Simulation summary

Calculations on Cs2HF in R-3m (+2.4% uniaxial deformation along [0001]) with PET-OMAD-S+D3(BJ) (machine-learned potential) (remark: without LO-TO splitting) yield a maximum zone-center phonon frequency (no LO-TO splitting) of 628 cm⁻¹.
Calculations on Mg2AgLi in Fm-3m (pressurized to 8 GPa) with GGA-PBEsol (remark: without LO-TO splitting) yield a maximum zone-center phonon frequency (no LO-TO splitting) of 391 cm⁻¹.
With GGA-PBE, we obtain for BaCdOS in R3m (in the BaSrOS lattice) (remark: without LO-TO splitting) a maximum zone-center phonon frequency (no LO-TO splitting) of 270 cm⁻¹.
With PET-OMat-S (machine-learned potential), we obtain for TaTiO4 in Pmmm (remark: without LO-TO splitting) a maximum zone-center phonon frequency (no LO-TO splitting) of 706 cm⁻¹.